Computed values

[r²SCAN+U] MgO₁₈V₁₃ (P1): density ρ = 4.69 g/cm3, E_hull (compound itself excluded from the hull) = 77 meV per atom
[r²SCAN+rVV10] Ga₄STe₃ (P6₃mc): density ρ = 5.12 g/cm3, E_hull (compound itself excluded from the hull) = 58 meV per atom, E_coh = 3.29 eV per atom
[r²SCAN+U] CaLaFeSbO6 (P21): density ρ = 5.94 g/cm3, E_hull (compound itself excluded from the hull) = 21 meV per atom
[r²SCAN] chalcopyrite ZGP (I-42d): density ρ = 4.17 g/cm3, E_hull (compound itself excluded from the hull) = -40 meV per atom [experiment: density 4.17 g/cm³ (chalcopyrite)]
[r²SCAN] monoclinic lithium metatitanate: density ρ = 3.46 g/cm3, E_hull (compound itself excluded from the hull) = -56 meV per atom, E_coh = 5.60 eV per atom [experiment: density 3.42 g/cm³]
[r²SCAN+rVV10] HgCd7Te8 (F-43m): density ρ = 6.02 g/cm3, E_hull (compound itself excluded from the hull) = 2 meV per atom, E_coh = 2.35 eV per atom
[r²SCAN+rVV10] SbSr₂ (I4/mmm): density ρ = 4.43 g/cm3, E_hull (compound itself excluded from the hull) = 30 meV per atom, E_coh = 3.29 eV per atom, total density of states (TDOS) at E_F = 0.27 per eV per atom
[r²SCAN+U] Lu₂O₇V₂ (P-1): density ρ = 6.10 g/cm3, E_hull (compound itself excluded from the hull) = 58 meV per atom
[r²SCAN] FeAl4Si (I4/mcm): density ρ = 3.56 g/cm3, E_hull (compound itself excluded from the hull) = 34 meV per atom, E_coh = 4.08 eV per atom, total density of states (TDOS) at E_F = 0.08 per eV per atom
[r²SCAN] HfPdAu2 (Pmmn): density ρ = 16.36 g/cm3, E_hull (compound itself excluded from the hull) = -14 meV per atom, E_coh = 4.98 eV per atom, total density of states (TDOS) at E_F = 0.39 per eV per atom
[r²SCAN] AlNd₃O₆ (Cmc2₁): density ρ = 6.28 g/cm3
[r²SCAN+rVV10] HgMg₂S₄Zn (I-42m): density ρ = 4.12 g/cm3, E_hull (compound itself excluded from the hull) = 46 meV per atom, E_coh = 3.40 eV per atom